Computed values

According to DFT-PBEsol, a 2D sheet of MoW2S3Se3 (remark: doubtful: the cell and its end members may not have kept one structure) has an energy of mixing from WSSe and MoSSe as such sheets of -1.945 meV/atom.

According to PET-OMat-S+D3(BJ) (machine-learned potential), a 2D sheet of Mo3WS4Se4 (remark: doubtful: the cell and its end members may not have kept one structure) has an energy of mixing from WSSe and MoSSe as such sheets of 0.060 meV/atom.